Computed values

Q: What does PBEsol+DMFT give for cubic perovskite SrNbO3 in Pm-3m (u: 2.4, j: 0.0, wavelength: 1064)?
A: The free-electron plasma energy from dynamical mean-field theory is 4.26 eV, the DMFT-calculated plasma edge position is 1.91 eV, the DMFT-calculated real dielectric constant ε1 at a wavelength of 1064 nm is -9 and the Im ε(λ = 1064 nm) within DMFT is 1.7.

Q: What does PBEsol+DMFT give for perovskite strontium molybdate(IV) in Pm-3m, cubic (u: 2.4, j: 0.0, wavelength: 1064)?
A: The free-electron plasma energy from dynamical mean-field theory is 4.70 eV, the DMFT-calculated plasma edge position is 2.05 eV, the DMFT-calculated real dielectric constant ε1 at a wavelength of 1064 nm is -11.8 and the Im ε(λ = 1064 nm) within DMFT is 2.

Q: What does PBEsol+DMFT give for KMoO3 in Pm-3m (u: 2.7, j: 0.28, wavelength: 1064)?
A: The free-electron plasma energy from dynamical mean-field theory is 4.58 eV, the DMFT-calculated plasma edge position is 1.85 eV, the DMFT-calculated real dielectric constant ε1 at a wavelength of 1064 nm is -10.4 and the Im ε(λ = 1064 nm) within DMFT is 1.9.